First-principles data

Crystal, Symmetry, Case, Method, Remark, Relaxed work of separation W_sep (both surfaces combined) [J/m2]
Ir, Fm-3m, "(111) cleavage through a layer of substitutional Y on Ir sites, 3.91 Y atoms/nm² (1 per 4 primitive surface cells), charge-neutral supercell, cleaved between atomic layers 2.22 Å apart", PBEsol on rescaled r²SCAN geometries, not checked against measurements, 4.19